First-principles data

Cu2GaSr (space group R-3m), geometry optimized at the r²SCAN level by DFT-r2SCAN => ballistic conductance per unit area across the (0001) plane 0.235 ×10¹⁵ S/m², ballistic conductance per unit area across the (10-10) plane 0.740 ×10¹⁵ S/m², ballistic conductance per unit area across the (11-20) plane 0.726 ×10¹⁵ S/m², ballistic conductance per unit area across the (10-11) plane 0.723 ×10¹⁵ S/m²